Simulation summary

r2SCAN run on SiC (space group P-3m1) finished: G-modulus = 191 GPa, modulus of elasticity = 443 GPa [measured: SiC (hexagonal, P63mc): Young's modulus 400 GPa (single crystal, whisker); SiC (α, P63mc): shear modulus 191 GPa (ceramic, extrapolated to zero porosity)]
PBEsol run on NaSr2Si2PN6 (space group P21/c) finished: G-modulus = 30 GPa, modulus of elasticity = 81 GPa
r2SCAN run on Pt13Ag2Au3B2 (space group P31m) finished: G-modulus = 47 GPa, modulus of elasticity = 132 GPa
r2SCAN+U run on Ba2NiHfO6 (space group P-3m1) finished: G-modulus = 39 GPa, modulus of elasticity = 100 GPa
r2SCAN run on Fe8Al2Si (space group C2/m) finished: G-modulus = 55 GPa, modulus of elasticity = 147 GPa
r2SCAN run on SrYScO4 (space group Pnma) finished: G-modulus = 77 GPa, modulus of elasticity = 194 GPa
r2SCAN run on NaLiTlMgSbSe4 (space group R3m) finished: G-modulus = 20 GPa, modulus of elasticity = 51 GPa
r2SCAN run on ScIn2O2 (space group R-3m) finished: G-modulus = 27 GPa, modulus of elasticity = 72 GPa
r2SCAN run on LaPd5Sb (space group R-3) finished: G-modulus = 32 GPa, modulus of elasticity = 90 GPa
r2SCAN+U run on Mn3Ge2O(PO4)6 (space group R-3) finished: G-modulus = 55 GPa, modulus of elasticity = 129 GPa
r2SCAN run on Ni9ZnGa8 (space group P-31m) finished: G-modulus = 55 GPa, modulus of elasticity = 149 GPa
r2SCAN run on MgCo10Zn4Si5 (space group P4/m) finished: G-modulus = 106 GPa, modulus of elasticity = 266 GPa
r2SCAN run on Ti3Fe3AlSb3 (space group Imm2) finished: G-modulus = 67 GPa, modulus of elasticity = 175 GPa
r2SCAN run on Ti4Co7Ge4 (space group P-43m) finished: G-modulus = 94 GPa, modulus of elasticity = 242 GPa
r2SCAN run on Ba4LaO5 (space group I4) finished: G-modulus = 39 GPa, modulus of elasticity = 99 GPa
r2SCAN run on Pt3Te8 (space group P-3m1) finished: G-modulus = 21 GPa, modulus of elasticity = 55 GPa